| Compound | Case | Theory | d(I–H) in the adsorbate [Å] |
|---|---|---|---|
| HI adsorbed at Ir(111) with 2.5 nm⁻² of pre-adsorbed Me-amd | 1.61 nm² cell, Me-amd: N,N'-dimethylacetamidinate | rev-vdW-DF2 | 1.69 |